DFT results

At the WC level, CsCl-type LiAu [Pm-3m] (remark: doubtful) shows a mean Fermi velocity ⟨vF⟩ of 8.716 10⁵ m/s.
According to PBEsol, PtCoO2 [R-3m] (at 3 GPa) has a mean Fermi velocity ⟨vF⟩ of 6.006 10⁵ m/s, a Drude plasma energy ħω_p averaged over directions of 4.593 eV, an intraband plasma energy for polarisation parallel to the basal plane of 5.623 eV, a mean ρ0 × λ over crystal directions of 19.62 10⁻¹⁶ Ω m² and a (ρλ)_ab of 13.10 10⁻¹⁶ Ω m².
At the RPBE level, Ta2ZnSi [No. 47] (in the Ta2ZnGe lattice) (remark: doubtful) shows a mean Fermi velocity ⟨vF⟩ of 5.357 10⁵ m/s.
At the WC level, L12-ordered Fe3Au (remark: doubtful) shows a mean Fermi velocity ⟨vF⟩ of 3.352 10⁵ m/s.